DFT results

r²SCAN gives the (001) facet of Sc5Co2Ir (I4/mcm, No. 140) a WF of 3.5 eV.
r2SCAN+U+rVV10 predicts that Li5Ni2CoMn2O10 (P1, No. 1) has a maximum atomic magnetic moment μ_max of 2.65 μB, a μ_0M_s of 0.00 T and an E(lowest non-FM order) − E(FM) of -14 meV per magnetic atom.
r²SCAN gives Hf8C7 (Fm-3m, No. 225) a cell volume per atom of 13 Å³/atom.
r²SCAN predicts that Sc3Ge2 (P4/mbm, No. 127) has a formation energy per atom of -0.8 eV/atom.
r2SCAN+rVV10 predicts that the (102) facet of chalcopyrite silver indium diselenide has a surface energy per unit area of 0.5 J/m^2.
r2SCAN+U gives the (011) facet of V3BO6 (Pnma, No. 62) a surface energy per unit area of 1.6 J/m^2.
r²SCAN gives interstitial H (H_i) in Pr3Ni (Pnma, No. 62) (remark: 4f moments left out) a single-atom hydrogen binding energy in the host of 0.81 eV, a change in cell volume induced by one extra hydrogen atom of 2.2 Å³ and a change in the cell's net magnetic moment due to a single hydrogen interstitial of 0.99 μB.
r2SCAN+rVV10 gives Sc4GaS3 (I4/mmm, No. 139) a formation energy per atom of -1.8 eV/atom.
RPBE gives the (130) facet of Zr4GeN2 (Cmcm, No. 63) an E_ads(H) from RPBE of -1.25 eV.
GGA-PBEsol gives the (113) surface of Pt5AgSi (P4/mmm) a surface energy per unit area of 1.8 J/m^2.
r2SCANh predicts that ZrBe16Ge15As32 (P-4) has a formation energy per atom of -0.3 eV/atom.
r2SCAN+U gives Ba16LaSc7Mo8O48 (I4/mmm, No. 139) (remark: the magnetic order is undecided) a maximum atomic magnetic moment μ_max of 0.53 μB, a μ_0M_s of 0.04 T and an E(lowest non-FM order) − E(FM) of -12 meV per magnetic atom.
r²SCAN predicts that the (211) facet of SrPdCd4 (Pmma, No. 51) has a surface energy per unit area of 0.7 J/m^2.
r²SCAN predicts that dicalcium ruthenate (Ca2RuO4) (Pbca, No. 61) has a particle elongation (Gibbs–Wulff construction) of 1.015, a flatness of the equilibrium crystal shape of 1.25, a Wulff area fraction of the main facet family of 40 %, a Wulff-shape surface energy Σγ_hkl A_hkl/ΣA_hkl of 1.06 J/m^2 and an E_f of a 5 nm nanoparticle of -2.265 eV/atom.
r2SCAN+rVV10 predicts that CuHg8Cd3Te12 (P1) has a formation energy per atom of -0.2 eV/atom.
r²SCAN gives a neutral vacant Pb site (Va_Pb) in ordered PbZr0.2Ti0.8O3 (Cmm2, No. 35) (μ_Pb at the Pb-rich limit) an E_f of 4.1 eV.
r²SCAN gives Ta3Mo2Os (Cmmm, No. 65) a ρ of 15.64 g cm⁻³, a formation energy ΔEcp relative to the most competing phases of 15 meV per atom, a cohesive energy per atom of 7.57 eV/atom and a DOS(EF) of 0.52 per eV per atom.
r²SCAN predicts that Y5ScN6 (C2/m) has a magnetic moment per atom of 0.0 μB per atom.
r2SCAN+rVV10 gives Y3MgIn2 (Cmmm, No. 65) a ρ of 5.47 g cm⁻³, a formation energy ΔEcp relative to the most competing phases of 23 meV per atom, a cohesive energy per atom of 3.86 eV/atom and a DOS(EF) of 0.59 per eV per atom.
r²SCAN gives the (111) facet of ZrNi4Pd (F-43m, No. 216) (remark: on the Pd side of (111), O next to Ni and Zr, H to Ni, Pd and Zr) an EFS(H2O dissociation, adjacent fragments, r²SCAN) of -2.06 eV.
r2SCAN+rVV10 gives ordered AlSb0.25As0.75 (P-43m, No. 215) a particle elongation (Gibbs–Wulff construction) of 1, a flatness of the equilibrium crystal shape of 1, a Wulff area fraction of the main facet family of 99 %, a Wulff-shape surface energy Σγ_hkl A_hkl/ΣA_hkl of 0.879 J/m^2, an E_f of a 5 nm nanoparticle of -0.309 eV/atom and a Wulff shape sphericity Ψ of 0.91.
r²SCAN gives zinc(II) nitrate (Zn(NO3)2) (Pa-3, No. 205) a formation energy per atom of -0.6 eV/atom. Experiment gives it a formation enthalpy of -482 kJ/mol (298 K).
r2SCAN+rVV10 predicts that the (310) facet of antiperovskite Sc3AlC has a surface energy per unit area of 2.1 J/m^2.
r²SCAN gives Sc4AsS3 (R-3m) a formation energy per atom of -2.0 eV/atom.